Calculated properties

bare Pt(111), surface Pt atom (bonded to H and 9 Pt; 0.1 Å above the adsorbate-free surface's top heavy atom) beside reacted AsH3 (split into As (on Pt) and 3 × H (on Pt)), coverage 0.94 per nm²; r²SCAN+rVV10 (remark: other products may be lower); interatomic distance between bonded Pt and H atoms: 1.54 Å; shortest Pt–Pt bond: 2.72 Å; maximum Pt–Pt bond length: 2.87 Å